Computed values

At the rev-vdW-DF2 level, the surface reaction HCOOH(ads) → COOH(ads) + H(ads) on Ir(111) precovered with 1.9 ethylcyclopentadienyl groups per nm² (1.61 nm² cell) (remark: not checked against measurements) shows a reaction energy E_rxn, non-interacting separate adsorbates of -0.65 eV.